With DFT (r2SCAN), we obtain for tetragonal Hf2CrRh (P4/mmm) a net magnetic moment of 0.27 μB/atom. With hybrid DFT (HSE06), we obtain for wurtzite ZnSe (P63mc) ([11-20], [1-100] shear strain component = +3.6%) a computed smallest direct gap of 2.381 eV. In the lab, unstrained ZnSe (wurtzite, P63mc) shows a band gap of 2.8 eV (0 K, direct). Calculations on tetragonal FePdCu2 (P4mm) (+2% uniaxial deformation along [100]) with DFT (LDA) yield a net magnetic moment of 0.75 μB/atom. Calculations on monoclinic Mg2Cd2STe3 (Cm) (biaxially strained by -3.6% in the (001) plane, cell otherwise fixed) with DFT-PBEsol (remark: doubtful) yield a mean electronic relative permittivity of 6.639 and a long-wavelength refractive index (mean over directions) of 2.577.